| crystal | symmetry | functional | ΔE_f [eV/atom] | lab value |
|---|---|---|---|---|
| hexagonal La2Sc | P-62m, hexagonal | DFT-r2SCAN | 0.07 | - |
| tetragonal MgVNi6 | P4/mmm, tetragonal | DFT-r2SCAN | -0.17 | - |
| orthorhombic BaAuScSe3 | Cmcm, orthorhombic | r2SCAN+rVV10 | -1.60 | - |
| AgCuGaF6 | C2/c | r2SCAN+U | -2.17 | - |
| Cu3Co(OH)6Cl2 | P21 | r2SCAN+U | -1.04 | - |
| triclinic C24H20O10S2 | P-1, triclinic | r2SCAN+rVV10 | -0.33 | - |
| SrMg2Sn4 | C2/c | DFT-r2SCAN | -0.28 | - |
| orthorhombic Sr11Ca3 | Immm, orthorhombic | DFT-r2SCAN | 0.06 | - |
| tetragonal Sr2Zn4InGe3 | P-4m2, tetragonal | DFT-r2SCAN | -0.42 | - |
| orthorhombic La3ZnIn | Cmcm, orthorhombic | DFT-r2SCAN | -0.38 | - |
| rhombohedral KPF6 | R-3, rhombohedral | DFT-r2SCAN | -3.02 | KPF6 (phase not stated): formation enthalpy -2337 kJ/mol |
| orthorhombic Tm3Fe4Ge4 | Immm, orthorhombic | DFT-r2SCAN | -0.53 | - |
| LaCo2Al9 | I41/amd | DFT-r2SCAN | -0.39 | - |
| rhombohedral Sc4NiRu2Zn | R-3m, rhombohedral | DFT-r2SCAN | -0.55 | - |
| triclinic C10H12FeN6O2PdS4 | P-1, triclinic | r2SCAN+rVV10 | -0.11 | - |
| orthorhombic Ba2PN3 | Cmcm, orthorhombic | DFT-r2SCAN | -1.01 | - |
| La2Ni2Ga | P4/mbm | DFT-r2SCAN | -0.41 | - |
| trigonal FeNi2Pd6 | P-3, trigonal | DFT-r2SCAN | -0.03 | - |
| tetragonal FeNi6Ag | P4/mmm, tetragonal | DFT-r2SCAN | 0.07 | - |
| monoclinic CH9Cl2N5 | P21/c, monoclinic | r2SCAN+rVV10 | -0.35 | - |
| hexagonal Ho5Ge3C | P63/mcm, hexagonal | DFT-r2SCAN | -0.88 | - |
| rhombohedral MgMnCl4 | R-3m, rhombohedral | r2SCAN+U+rVV10 | -1.89 | - |
| tetragonal Mg5Cu4Zn | P4/mmm, tetragonal | DFT-r2SCAN | -0.07 | - |
| orthorhombic BaTiTe3 | C2221, orthorhombic | r2SCAN+rVV10 | -1.29 | - |